Simulation summary

gaseous Ni(NH2)2; ωB97M-V//ωB97X-D3(BJ); ground-state spin multiplicity 3
gaseous W(C2H5)Br4; ωB97M-V//ωB97X-D3(BJ); ground-state spin multiplicity 2